First-principles data

Within B3LYP-D4/C-PCM, the second transition state in the aqueous cleavage of the Ge-O bond of Ge(OH)3-OSiH3 (a cluster model of SiGe's oxide) by water (helped by NH3) (3 further explicit waters, etchant at 1 mol/L, associative path; at this point: Ge-O breaks) is found to have a Ge–O distance to the leaving group of 2.543 angstrom and an imag. freq. (abs. value) of 75 cm-1. the first TS in the Ge-O bond-breaking reaction of OH⁻(aq) with the GeO2 model cluster Ge(OH)F2-OGe(OH)3 (3 further explicit waters, etchant at 1 mol/L, associative path; at this point: Ge-O forms) was studied in B3LYP-D4/C-PCM, where its Ge–O distance to the leaving group equals 1.780 angstrom, its imag. freq. (abs. value) equals 78 cm-1, its Ge-O distance (forming bond) equals 2.298 angstrom and its ∠(incoming group···central atom–leaving group) equals 85 degrees. Within B3LYP-D4/C-PCM, the third transition state in the aqueous cleavage of the Ge-O bond of Ge(OH)2F-OSiH3 (a cluster model of SiGe's oxide) by HF (3 further explicit waters, etchant at 1 mol/L, associative path; at this point: 2 H transfers) is found to have a Ge–O distance to the leaving group of 1.880 angstrom and an imag. freq. (abs. value) of 415 cm-1. the intermediate in the aqueous cleavage of the Ge-O bond of GeH2(GeH3)-OH (a cluster model of germanium) by HCl (3 further explicit waters, etchant at 1 mol/L, its parts already together, associative path; at this point: adduct) was studied in B3LYP-D4/C-PCM, where its Ge–O distance to the leaving group equals 2.353 angstrom, its Ge-Cl bond length (entering group) equals 2.406 angstrom and its angle subtended at the central atom by the added group and the leaving group equals 174 degrees. the second transition state in the aqueous cleavage of the Ge-O bond of Ge(OH)3-OSi(OH)3 (a cluster model of SiGe's oxide) by HF with H3O⁺ (3 further explicit waters, etchant at 1 mol/L, its parts already together, associative path; at this point: H transfer) was studied in B3LYP-D4/C-PCM, where its Ge–O distance to the leaving group equals 1.947 angstrom and its imag. freq. (abs. value) equals 490 cm-1. gaseous GeOI2 (name: diiodooxogermanium) was studied in ωB97X-D3(BJ), where its interatomic distance d(Ge-O) equals 1.625 angstrom, its germanium–iodine distance (centre to ligand) equals 2.447 angstrom, its ∠I–Ge–I equals 110 degrees and its angle subtended at Ge by I and O equals 125 degrees. gaseous Ge(OMe)2⁻ (doublet, anion of: dimethoxogermanium) was studied in ωB97X-D3(BJ), where its germanium–oxygen distance (centre to ligand) equals 1.888 angstrom and its ∠O–Ge–O equals 96 degrees. gaseous GeOBr2 (name: dibromooxogermanium) was studied in ωB97X-D3(BJ), where its interatomic distance d(Ge-O) equals 1.622 angstrom, its germanium–bromine distance (centre to ligand) equals 2.250 angstrom, its ∠Br–Ge–Br equals 108 degrees and its angle subtended at Ge by Br and O equals 126 degrees. the sixth intermediate in the aqueous cleavage of the Ge-O bond of GeCl3-OGeH3 (a cluster model of GeO2) by H2O2 (keeping its O-O bond) (3 further explicit waters, etchant at 1 mol/L, associative path; at this point: adduct) was studied in B3LYP-D4/C-PCM, where its Ge–O distance to the leaving group equals 2.007 angstrom. Within B3LYP-D4/C-PCM, intermediate 1 in the scission of the Ge-O bond of SiGe (cluster model GeH2(SiH3)-OH) by the HF2⁻ anion in an aqueous medium (3 further explicit waters, etchant at 1 mol/L, associative path; at this point: adduct) is found to have a Ge–O distance to the leaving group of 2.082 angstrom, a Ge-F bond length (entering group) of 2.033 angstrom and an angle subtended at the central atom by the added group and the leaving group of 175 degrees. the first intermediate species in the splitting of the Ge–O linkage of Ge(OH)3–OGe(OH)3 (a molecular cluster model of GeO2) by H2SO4 attack in water (3 further explicit waters, etchant at 1 mol/L, its parts already together, associative path; at this point: adduct) was studied in B3LYP-D4/C-PCM, where its Ge–O distance to the leaving group equals 1.775 angstrom. Within B3LYP-D4/C-PCM, the third intermediate in the aqueous cleavage of the Ge-O bond of Ge(OH)2F-OGe(OH)3 (a cluster model of GeO2) by HF (3 further explicit waters, etchant at 1 mol/L, associative path; at this point: adduct) is found to have a Ge–O distance to the leaving group of 1.835 angstrom.